Q: What does r2SCAN+rVV10 give for the Ba<sub>2</sub>P<sub>7</sub>Br(001) surface (space group P2<sub>1</sub>/m, monoclinic) (P termination above P and Ba)?
A: The tensile surface stress averaged over directions is 0.3 N/m.

Q: What does DFT (r2SCAN) give for the Pd<sub>5</sub>As(110) surface (space group C2/m, monoclinic) (Pd termination above Pd, As, Pd, Pd and Pd)?
A: The tensile surface stress averaged over directions is 2.0 N/m.

Q: What does DFT (r2SCAN) give for the RuSi<sub>2</sub>(110) surface (space group Cmce, orthorhombic) (Si termination above Si and Si)?
A: The tensile surface stress averaged over directions is 0.4 N/m.

Task: estimate the DFT (r2SCAN) result for the AlB2-type scandium diboride(0001) surface (half a layer of Sc termination above 2 B).
Answer: tensile surface stress averaged over directions 2.4 N/m

Task: estimate the DFT (r2SCAN) result for the Y<sub>6</sub>P<sub>2</sub>TeSe<sub>3</sub>(001) surface (space group C2/m, monoclinic) (half a layer of Te termination above Y).
Answer: tensile surface stress averaged over directions 1.3 N/m

Q: What does DFT (r2SCAN) give for the MgZn<sub>2</sub>BeO<sub>4</sub>(102) surface (space group I-42m, tetragonal) (O termination above MgZn<sub>2</sub>BeO<sub>2</sub>)?
A: The tensile surface stress averaged over directions is -0.7 N/m.

Task: estimate the DFT (r2SCAN) result for the (10-10) surface of LiHg3 (space group P63/mmc) (ending in 2 Hg over LiHg).
Answer: tensile surface stress averaged over directions 0.2 N/m

Task: estimate the DFT (r2SCAN) result for the orthorhombic CaVO<sub>3</sub>(100) surface (2 O termination above Ca).
Answer: tensile surface stress averaged over directions -1.5 N/m